Calculated properties

With r2SCAN + T-matrix and Boltzmann transport, we obtain for antimony incorporated on the arsenic sublattice in aluminum arsenide AlAs (uncharged) (remark: this method missed its lab check) a threshold defect concentration (10% decrease in lattice thermal conductivity κ_lat, 300 K) of 7e+18 cm⁻³ and a threshold defect concentration (50% decrease in lattice thermal conductivity κ_lat, 300 K) of 1e+20 cm⁻³.
With r2SCAN + T-matrix and Boltzmann transport, we obtain for an interstitial carbon atom in magnesium oxide MgO (neutral charge state, spin magnetic moment 2 μB) (remark: this method missed its lab check; leaves out scattering by the defect's spin or reorientation) a threshold defect concentration (10% decrease in lattice thermal conductivity κ_lat, 300 K) of 2.5e+19 cm⁻³ and a threshold defect concentration (50% decrease in lattice thermal conductivity κ_lat, 300 K) of 3.5e+20 cm⁻³.
Calculations on Ge on B's site in BN in F-43m (charge +1, no free-carrier scattering) with HSE06 (partly with r2SCAN force constants) + T-matrix and Boltzmann transport (remark: the same calculation in r2SCAN missed its lab check on dopants that give free carriers; the defect's scattering is probably a little low; from a small supercell, whose images affect the defect strongly) yield a threshold defect concentration (10% decrease in lattice thermal conductivity κ_lat, 300 K) of 2.7e+18 cm⁻³ and a threshold defect concentration (50% decrease in lattice thermal conductivity κ_lat, 300 K) of 6e+19 cm⁻³.
Calculations on chlorine incorporated on the carbon sublattice in 3C-SiC in F-43m (+3 charge state, excluding phonon scattering by free carriers) with PBEsol (partly with r2SCAN force constants) + T-matrix and Boltzmann transport (remark: the same calculation in r2SCAN missed its lab check on dopants that give free carriers; the defect's scattering is probably a little low; may not be converged in the phonon mesh; from a small supercell, whose images affect the defect strongly) yield a threshold defect concentration (10% decrease in lattice thermal conductivity κ_lat, 300 K) of 4.8e+18 cm⁻³ and a threshold defect concentration (50% decrease in lattice thermal conductivity κ_lat, 300 K) of 9.2e+19 cm⁻³.
With HSE06 (partly with r2SCAN force constants) + T-matrix and Boltzmann transport, we obtain for magnesium incorporated on the gallium sublattice in zinc indium gallium oxide ZnInGaO₄ in R3m (ordered structure, charge state -1, phonon-carrier scattering neglected, directionally averaged) (remark: the same calculation in r2SCAN missed its lab check on dopants that give free carriers; the defect's scattering is probably a little low; the real, disordered material conducts heat much less well) a threshold defect concentration (10% decrease in lattice thermal conductivity κ_lat, 300 K) of 2.9e+20 cm⁻³.
With PBEsol (partly with r2SCAN force constants) + T-matrix and Boltzmann transport, we obtain for molybdenum incorporated on the boron sublattice in cubic BAs in F-43m (-1 charge state, excluding phonon scattering by free carriers) (remark: the same calculation in r2SCAN missed its lab check on dopants that give free carriers; from a small supercell, whose images affect the defect strongly) a threshold defect concentration (10% decrease in lattice thermal conductivity κ_lat, 300 K) of 4.9e+17 cm⁻³ and a threshold defect concentration (50% decrease in lattice thermal conductivity κ_lat, 300 K) of 5.4e+18 cm⁻³.
With HSE06 (partly with r2SCAN force constants) + T-matrix and Boltzmann transport, we obtain for Li on Ga's site in wurtzite GaN in P63mc (charge -2, no free-carrier scattering, averaged over directions) (remark: the same calculation in r2SCAN missed its lab check on dopants that give free carriers; the defect's scattering is probably a little low) a threshold defect concentration (10% decrease in lattice thermal conductivity κ_lat, 300 K) of 9.8e+18 cm⁻³ and a threshold defect concentration (50% decrease in lattice thermal conductivity κ_lat, 300 K) of 1.4e+20 cm⁻³.
Calculations on nitrogen incorporated on the oxygen sublattice in monoclinic Ga₂O₃ (threefold-coordinated O site with two tetrahedral Ga neighbors, +1 charge state, N displaced off-site, free-carrier scattering neglected, directionally averaged) with HSE06 (partly with r2SCAN force constants) + T-matrix and Boltzmann transport (remark: the same calculation in r2SCAN missed its lab check on dopants that give free carriers; the defect's scattering is probably a little low) yield a threshold defect concentration (10% decrease in lattice thermal conductivity κ_lat, 300 K) of 1.1e+20 cm⁻³.
With PBEsol (partly with r2SCAN force constants) + T-matrix and Boltzmann transport, we obtain for F on C's site in C in Fd-3m (charge -1, 2 unpaired electrons, no free-carrier scattering) (remark: the same calculation in r2SCAN missed its lab check on dopants that give free carriers; leaves out scattering by the defect's spin or reorientation; from a small supercell, whose images affect the defect strongly) a threshold defect concentration (10% decrease in lattice thermal conductivity κ_lat, 300 K) of 1.7e+18 cm⁻³ and a threshold defect concentration (50% decrease in lattice thermal conductivity κ_lat, 300 K) of 2.4e+19 cm⁻³.
With r2SCAN + T-matrix and Boltzmann transport, we obtain for lead incorporated on the indium sublattice in indium phosphide InP (+1 charge state, excluding phonon scattering by free carriers) (remark: this method missed its lab check on dopants that give free carriers; the defect's scattering is probably a little low) a threshold defect concentration (10% decrease in lattice thermal conductivity κ_lat, 300 K) of 3.2e+18 cm⁻³ and a threshold defect concentration (50% decrease in lattice thermal conductivity κ_lat, 300 K) of 6.7e+19 cm⁻³.
With PBEsol (partly with r2SCAN force constants) + T-matrix and Boltzmann transport, we obtain for an interstitial boron atom in beta-Si₃N₄ (+1 charge state, excluding phonon scattering by free carriers, isotropic average) (remark: the same calculation in r2SCAN missed its lab check on dopants that give free carriers; the defect's scattering is probably a little low; this method makes the pure crystal's conductivity far too high; a defect's relative effect may be much too large) a threshold defect concentration (10% decrease in lattice thermal conductivity κ_lat, 300 K) of 7.6e+18 cm⁻³ and a threshold defect concentration (50% decrease in lattice thermal conductivity κ_lat, 300 K) of 1.1e+20 cm⁻³.
Calculations on substitutional hafnium in Ge (neutral, Hf relaxed off-center, resembling a vacancy-interstitial pair) with r2SCAN + T-matrix and Boltzmann transport (remark: this method missed its lab check; rough, as its electronic state depends on the k-points) yield a threshold defect concentration (10% decrease in lattice thermal conductivity κ_lat, 300 K) of 1.5e+18 cm⁻³ and a threshold defect concentration (50% decrease in lattice thermal conductivity κ_lat, 300 K) of 2.7e+19 cm⁻³.